{"compound": "2H-AlN", "system": "titanium interstitial, charge state +2, 2 unpaired electrons", "method": "DFT-PBEsol", "distance from Ti to N (the nearest N) [Å]": 1.99, "stretching force constant between Ti and N (the nearest N) [eV/Å²]": 11.1, "distance from Ti to N (the 2nd to 3rd nearest N) [Å]": 2.15, "stretching force constant between Ti and N (the 2nd to 3rd nearest N) [eV/Å²]": 5.9, "distance from Ti to N (the 4th to 5th nearest N) [Å]": 2.25, "stretching force constant between Ti and N (the 4th to 5th nearest N) [eV/Å²]": 2.7}